With PBEsol on r2SCAN+rVV10 geometries, we obtain for a shorted metal-ferroelectric-metal structure of Pca2_1 Hf0.5Zr0.5O2(001) with Zr(0001) as top and bottom electrodes (8 cation planes thick, ordered alloy, hcp Zr strained to fit the film, abrupt single-domain model, polarization counted from cubic fluorite, polarized from bottom to top, with one O moved from the film's outermost layer into the electrode at the top interface, one per 79 Å², neutral cell) (remark: the same calculation in r2SCAN+rVV10 missed its lab check; the electrode is strained by up to 6.6%; an electrode reconstructed) an energy to remove that O from the film and insert it into the electrode of -0.43 eV.

With TASK, we obtain for near-interfacial O_i defect in an a-HfO2/a-In2O3 stack (layer: amorphous HfO2, distance from interface 1: 2.5 Å, bonded atoms: 2 Hf + 1 O (charge +2), 3 Hf (charge -2)) (remark: one site in one model; a metastable level in HSE06; its depth differs with its charge; the same calculation in HSE06 missed its lab check) a thermodynamic transition level ε(+2/+1) relative to the valence band maximum of amorphous In2O3 of 0.00 eV.

With TASK, we obtain for an O vacancy with added H and F near the interface of amorphous HfO2 on amorphous SiO2 (0.3 Å into the a-HfO2 from interface 1) (remark: one site in one model; the glass itself may hold the carrier; the same calculation in HSE06 missed its lab check) a thermodynamic transition level ε(0/-2) relative to the valence band maximum of amorphous HfO2 of 4.45 eV.

With r2SCAN+rVV10, we obtain for the reaction O-SiMe3* + OH → O-SiMe2(OH)* + Me (ligand's substitution by a radical; following O-H* + SiMe3(NMe2) → O-SiMe3* + HNMe2; the grafted Si is bonded to one O of the surface) on α-cristobalite SiO2(101) with 4.9 single Si-OH groups per nm² (1.63 nm² surface cell) (remark: other bonds change too) a ΔZPE of the activation barrier (from an intermediate) of 0.01 eV.

Calculations on CdTe (F-43m) with Cu on 6.25% of the Cd sites (9.0×10²⁰ cm⁻³) (periodic array of neutral dopants, at the undoped r2SCAN+rVV10 lattice, no spin-orbit coupling) with DFT-r2SCAN (remark: not checked against measurements) yield a mean energy of the Cu d level in the valence band (above the valence band edge) of -0.49 eV, a bottom of the Cu d level in the valence band (above the valence band edge) of -0.72 eV, a top of the Cu d level in the valence band (above the valence band edge) of -0.27 eV, a filling of the Cu d level in the valence band of 100 % and a share on Cu of the Cu d level in the valence band of 34 %.

Calculations on interstitial Ni at the threading edge (a-type) dislocation in silicon carbide (SiC) (P63mc) (4H polytype, b = 1/3⟨11-20⟩, line direction [0001], slip plane (1-100), lowest-energy core found, defect spacing 10.1 Å along the line) with DFT-r2SCAN (remark: this method missed its lab check in Si; the clean core has a lower form, which was corrected for; may not be converged with the cell's size; a better reconstructed core would probably bind less) yield an Eb to the dislocation (q = 0, Eb > 0 attractive) of 6.63 eV.

With LAK on r2SCAN geometries, we obtain for an O atom (bonded to 3 In; 3.64 Å from the defect) at interstitial H (charge +1; as a hydroxyl; nearest metals In at 2.5 Å, In at 2.7 Å, In at 2.9 Å, In at 3.2 Å and In at 3.3 Å) in amorphous In-Ga oxide (In:Ga = 3:1) (remark: such values missed their lab check; a learned potential made the glass) a ¹⁷O C_Q of 4.57 MHz.

Calculations on the reaction Se-Se + HCl → Se-Cl + H-Se of one molecule with one Se-Se bond in glassy GeSe2 (at one 2.44 Å bond picked as typical, with the attacked Se bonded to 1 Ge and 1 Se, and the leaving Se to 1 Ge and 1 Se at an angle of 93° to the bond, in the product) with r2SCAN+rVV10 (remark: a learned potential made the glass) yield a Se···Se separation between the attacked centre and the departing atom of 3.97 Å, a Se–Cl distance (attacked atom to the molecule's Cl) of 2.27 Å, a r(Cl_mol···H_transferred) of 2.85 Å and a distance between the leaving Se and the transferred H of 1.49 Å.

With rev-vdW-DF2//r2SCAN+rVV10, we obtain for the reaction SiH4(g) → SiH3* + H* (dissociative adsorption; SiH3 goes to the In atom and H to the N atom) at two top atoms that face each other across a trough (bare In and bare N) on bare InN(10-10) (1.61 nm² surface cell) (remark: not checked against measurements) an adsorption energy before reaction (negative if bound) of -0.37 eV and a reaction energy at the most stable site found, from separated reactants to product of -1.75 eV.

With DFT-r2SCAN, we obtain for niobium nitride (NbN) (Fm-3m) (strained along the (111) plane normal, no lateral cell relaxation) (remark: in r2SCAN the structure is unstable, or nearly so, even before it's strained) a true stress at 18% tensile strain of 47.9 GPa, a true stress at 21% tensile strain of 53.3 GPa, a true stress at 24% tensile strain of 58.8 GPa, a true stress at 27% tensile strain of 64.0 GPa, a true stress at 30% tensile strain of 68.9 GPa and a true stress at 33% tensile strain of 73.2 GPa.

With DFT-PBEsol, we obtain for the band of the O-H stretch of hydrogen-bonded OH bonded to Hf and two La (one mode per cell) at the reacting site after the step O-HfCl3* + H2O → O-HfCl2(OH)* + HCl (earlier: HfCl4 binds at O-H and loses Cl as HCl) on hexagonal La2O3(0001) hydroxylated to 10.0 OH groups per nm² (cell area 1.2 nm²) (remark: one of several forms of this termination; the product may have lower forms) an average length of the stretching bonds of 1.011 Å.

Calculations on a Ga atom (bonded to 5 O at 1.82 to 2.28 Å) in amorphous Ga2O3 (defect-free, quenched sample 6) with LAK on r2SCAN geometries (remark: such values missed their lab check; a learned potential made the glass) yield a quadrupole interaction constant C_Q of the ⁷¹Ga nucleus of 19.3 MHz.

Calculations on the band of the C-H stretch of CH bonded to two C and Ru (4 modes per cell) at the reacting site after the step O-H* + Ru(EtCp)2 → O-Ru(EtCp)* + EtCpH on hydroxyl-covered (0001) face of alpha-Al2O3 with 15.3 bridged OH groups/nm² (cell area 1.4 nm²) with r2SCAN+rVV10 (remark: such values missed their lab check in r2SCAN+rVV10; the product may have lower forms) yield a harmonic vibrational frequency of the band's lowest mode of 3168 cm⁻¹ and a highest harmonic frequency in the band of 3205 cm⁻¹.

Calculations on a shorted capacitor of polar (Pca21) Hf0.5Zr0.5O2 (001) on Ti-ended TiN(111) and under Ta-ended TaN(111) (8 cation planes thick, ordered alloy, rock-salt TiN and rock-salt TaN strained to fit the film, abrupt single-domain model, polarization counted from cubic fluorite) with r2SCAN+rVV10 (remark: not checked against measurements) yield a lower principal strain of the bottom electrode to fit the film (positive if tensile) of 1.2 %, a higher principal strain of the bottom electrode to fit the film (positive if tensile) of 1.4 %, a lower principal strain of the top electrode to fit the film (positive if tensile) of -2.6 % and a higher principal strain of the top electrode to fit the film (positive if tensile) of -2.4 %.

Calculations on a surface Hf atom (bonded to 6 O, and to Cl of the adsorbate; 1.3 Å below the adsorbate-free surface's top heavy atom) beside reacted SiMe2Cl2 (split into C2H6ClSi (on O) and Cl (on Hf)) on a-HfO2 (6.7 OH/nm²) (surface concentration Γ = 0.84 nm⁻²) with r2SCAN ΔSCF on r2SCAN+rVV10 geometries (remark: its lab check passed, but had no case like this; one small patch, and a learned potential made the glass; its calibration, in a metal, may not carry over; other products may be lower; less sure for a transition metal in a compound) yield an EB(Hf 4f7/2) (adsorbate-free surface E_vac = 0, calibrated to one experimental line) of 21.42 eV.

With ωB97M-V/C-PCM//B3LYP-D4, we obtain for aqueous Ge–N bond cleavage by H2O2 (O–O bond intact) in the GeF3-NH2 cluster model of an oxidized germanium nitride surface (plus 3 explicit H2O, etchant conc. 1 M, proceeding associatively) (remark: this method missed its lab check) a ΔG_IM4 relative to the sum of the isolated reactants (adduct, T = 25 °C) of -67.6 kJ/mol, a relative free energy of transition state 5 from the separated reactants, Ge–N dissociation and H transfer, 25 °C of 19.5 kJ/mol and a G_rel of the product complex (25 °C, reference: infinitely separated reactants) of -67.5 kJ/mol.

With r2SCAN+rVV10, we obtain for ZnO (wurtzite), Co content 25% of cation sites (fully relaxed, single Zn36Co12O48 SQS) (remark: not checked against measurements; an electronic state is unsure) an a lattice parameter of 3.226 Å and a c lattice parameter of 5.194 Å.

Calculations on Ti(0001) with subsurface interstitial O (1.9 oxygen atoms per nm², in the most stable of the sites lying 2.15 to 4.3 Å under the surface) with BEEF-vdW on rescaled rev-vdW-DF2 geometries (remark: the same calculation in rev-vdW-DF2 missed its lab check on pure metals; magnetic, but relaxed without spin) yield an E_abs (O reference: H2O(g) − H2(g), exothermic if < 0) of -3.24 eV and an E_rel with respect to O_ads of 0.32 eV.

With RPBE//rev-vdW-DF2, we obtain for the surface step MoO2Cl2* + SiI3* → MoO2Cl* + SiClI3* at MoSi2(110) in its tetragonal phase with mixed Mo/Si termination (remark: this method puts whole depositions too far uphill) an energy of reaction with all species adsorbed separately of 0.50 eV.

Calculations on an Al vacancy near the interface of SiO2 deposited on the polar faces of Al0.25Ga0.75N (distance into Al0.25Ga0.75N from interface 1 of 5.8 Å, interface 1 being the metal-polar (0001) face of Al0.25Ga0.75N against SiO2, neighbours 4 N) with TASK (remark: one site in one model; shallow levels aren't counted; the defect moves or rebonds away from this site) yield an equilibrium charge state with EF = E_VBM of Al0.25Ga0.75N of 3 e and an equilibrium charge state with EF at the conduction band edge of Al0.25Ga0.75N of -3 e.

Calculations on interstitial Fe in Al7BN8 (Cm) (an ordered alloy) with DD-RSH-CAM (remark: a lower state may be missing; this method missed its lab check on levels) yield a full width at half maximum of the emission band at 300 K for electron capture at charge +2 of 0.81 eV.

Calculations on N replacing O near the interface between an Al2O3 overlayer and Al0.25Ga0.75N(0001) (Al0.25Ga0.75N(000-1)/a-Al2O3, N face, interface 2, 1.1 Å into a-Al2O3, site coordinated by 3 Al) with DFT-HSE06 (remark: one site in one model) yield a total spin moment in charge state +1 of 0.00 μB, a shortest bond distance from the N atom, to a neighboring N, charge state +1 of 1.594 Å and an IAO charge on the nitrogen atom (q = +1) of -0.73 e.

Calculations on interstitial C close to the interface of a nitrided SiO2 layer on 4H-SiC(11-20) (2.3 Å into the 4H-SiC from interface 2, bonded to 1 C + 1 N + 1 Si at charge +2, bonded to 4 Si at charge -1, Fermi level at the VBM of 4H-SiC, against graphite) with HISS (remark: one site in one model; the defect moves or rebonds away from this site; not checked against measurements) yield a formation energy, charge state +1 of 3.02 eV and a formation energy, charge state 0 of 4.35 eV.

With rev-vdW-DF2 on r2SCAN+rVV10 geometries, we obtain for the reaction Al-O + NH3 → Al-NH2 + H-O of one molecule with one Al-O bond in glassy LaAlO3 (reaction at Al in 4-fold O coordination, cleaving a representative 1.79 Å bond to O that is linked to 2 Al and 1 La at 93° and 126° to the cleaved bond) (remark: the same calculation in r2SCAN+rVV10 missed its lab check on reaction energies; a learned potential made the glass; other bonds change too; the search is unsure in glasses with a metal; the attacked bond doesn't fully break; includes a lasting rearrangement of the glass) an overall reaction energy from the free gas molecule and guest-free glass to the product (negative if downhill) of 1.22 eV.

With harmonic transition-state theory on RPBE//rev-vdW-DF2, we obtain for the reaction MoF5* + SiCl3* → MoF4* + SiCl3F* on Si-terminated Mo5Si3(110) (remark: a much lower path may exist; further bonds break past the saddle) a common logarithm of the rate constant of the forward reaction in s⁻¹ per site, at 200 °C and unit coverages of -5.6, a common logarithm of the rate constant of the forward reaction in s⁻¹ per site, at 300 °C and unit coverages of -2.4, a common logarithm of the rate constant of the forward reaction in s⁻¹ per site, at 400 °C and unit coverages of -0.1 and a log10 of the site-normalized backward rate constant in s⁻¹ at unit coverages, 300 °C of -5.1.

Calculations on GB diffusion of Y in the Σ5 (210)[001] symmetric tilt GB of fcc Rh with DFT-r2SCAN (remark: this method missed its lab check) yield an activation energy for diffusion along [001] (including any defect formation energy) of 2.75 eV.

With harmonic transition-state theory on r2SCAN+rVV10//rev-vdW-DF2, we obtain for HCOOH(ads) → COOH(ads) + H(ads) on Ru(0001) at a PF3 precoverage of 2.9 nm⁻² (surface cell area 1.02 nm²) (remark: the same calculation in rev-vdW-DF2 missed its lab check on clean surfaces' barriers; any barrier to entering the layer is left out) a common logarithm of the reaction probability per surface collision from the gas phase at 300 °C, layer blocking not included of 0.0.

With DFT-r2SCAN, we obtain for tin on the indium site adjacent to nitrogen on the oxygen site (Sn_In–N_O) in bixbyite indium(III) oxide (Ia-3) (charge +1, C1 symmetry, local vibrational mode: the only one) (remark: its lab check passed, but had no case like this; may lie within the host's longitudinal optical band) a harmonic wavenumber of 654 cm⁻¹, a harmonic wavenumber after ¹⁴N → ¹⁵N isotopic substitution at the defect N atom of 643 cm⁻¹ and a harmonic vibrational wavenumber after ¹⁶O → ¹⁸O isotopic substitution of one O atom near the defect of 649 cm⁻¹.

With rev-vdW-DF2, we obtain for the elementary step CH3C* → CH3* + C* on RuAl(110) with mixed Al/Ru termination a C–C separation in the transition state of the bond undergoing scission of 2.14 Å, a magnitude of the TS imaginary frequency with the slab atoms held fixed of 347 cm⁻¹, a total net Bader charge of the adsorbed species in the TS geometry of -0.83 e and a ZPE correction to the forward barrier of -0.07 eV.

With HSE06 on r2SCAN geometries, we obtain for an O atom (bonded to 4 In; 2.92 Å from the defect) at interstitial H (charge -1; as H on metal; nearest metals In at 1.8 Å, In at 2.3 Å, In at 2.7 Å, In at 3.0 Å and Ga at 3.2 Å) in a-InGaZnO (In:Ga:Zn = 3:1:1) (remark: such values missed their lab check; a learned potential made the glass; usually not the lowest form at this charge) a ¹⁷O C_Q of -1.70 MHz.

Calculations on the gas-phase oxidative addition Rh(EtCp) + GeH4 → RhH(EtCp)(GeH3) with ωB97X-D3(BJ) (remark: a species has a lower isomer) yield a distance in the product between the formerly bonded Ge and H atoms of 2.40 Å, a Mayer bond order between the formerly bonded Ge and H atoms in the product of 0.10, a r(Rh–Ge) for the bond formed in the product of 2.38 Å, a Mayer bond index for the Rh-Ge bond formed in the product of 0.91, a r(Rh–H) for the bond formed in the product of 1.57 Å and a Mayer bond index for the Rh-H bond formed in the product of 0.83.

Calculations on the reaction SiHCl* → SiCl* + H* (decomposition of an adsorbed fragment; the group's H moves to a surface Ge atom that is two bonds from its site) bridging the two atoms of one dimer (Ge and Ge) on otherwise adsorbate-free Si(001)(2×1) whose topmost atomic layer is Ge (2.36 nm² supercell) with r2SCAN+rVV10 (remark: its k-points omit Γ, so the gap may be too wide) yield a top of the slab's occupied states referenced to vacuum before the step of -5.19 eV and an energy of the slab's lowest unoccupied state relative to the vacuum level before reaction of -4.45 eV.